Calculated properties

formula & space group & system & method & result \\
\hline
Cs$_2$IrF$_6$ & Fm$\bar{3}$m & - & TM & calculated VBM–CBM gap 0.00 eV \\
C$_2$H$_8$FN$_4$O$_4$P & Cc & uniaxially strained by -2.4% along [001], zero transverse strain & DFT-LDA & calculated VBM–CBM gap 5.02 eV \\
Ta$_3$CrAl$_2$C$_2$ & P3m1 & biaxially strained by +3% in the (0001) plane & DFT (PBEsol) & average volume per atom 13.8 Å³ per atom \\
La$_3$Cu$_2$Ge$_4$ & C2/m & uniaxially strained by +2.4% along [100], zero transverse strain & DFT (PBEsol) & average DOS within approximately ±0.2 eV of the Fermi level 0.443 states/eV per atom; energy relative to the unstrained structure 4.964 meV/atom; longitudinal stress in uniaxial tension (+) or compression (−) 3.338 GPa \\
Na$_2$ZnSiSe$_4$ & I$\bar{4}$ & at p = 4 GPa & AM05 & m$_e$* 0.21 m_0 \\
MoCl$_6$ & P$\bar{3}$1m & at p = 2 GPa & r²SCAN+D3(BJ) & average volume per atom 22.4 Å³ per atom \\
Fe2Ni7 & P-62m & - & PET-OMat-S (machine-learned potential) & lowest zone-centre optic mode frequency (negative when imaginary) 46.97 cm^-1 \\
V$_2$C & P$\bar{3}$m1 & - & OFR2 & average DOS within approximately ±0.2 eV of the Fermi level 0.442 states/eV per atom \\
ordered Mg$_{0.5}$Zn$_{1.5}$MnSSe$_2$ & Cm & - & PET-OMat-S+D3(BJ) (machine-learned potential) & G$_H$ 18.88 GPa; Hill-averaged Young's modulus 51.22 GPa; isotropic Poisson ratio (VRH) 0.357; longitudinal wave speed c$_L$ in a polycrystal 4.409 km/s; transverse wave speed c$_T$ in a polycrystalline solid 2.081 km/s; Debye temperature from elastic constants 246.8 K \\
YPt$_2$Ge$_2$ & I4/mmm & - & AM05 & average DOS within approximately ±0.4 eV of the Fermi level 0.554 states/eV per atom \\
Li$_2$RuO$_3$ & Immm & - & PBEsol+DMFT & long-time d-shell moment in the paramagnet (maximum over sites) 1.101 μB; maximum instantaneous local moment of a d shell 1.836 μB; quasiparticle mass enhancement 2.377 \\
layered perovskite Sr2MoO4 & I4/mmm & +2.4% shear strain between [110] and [001] & MACE-MPA-0 (machine-learned potential) & energy relative to the unstrained structure 1.225 meV/atom; shear stress τ 1.108 GPa \\